Calculated properties

Q: What does GGA-PBEsol give for IrKS2 in R-3m?
A: The mean atomic volume is 19.5 Å3/atom.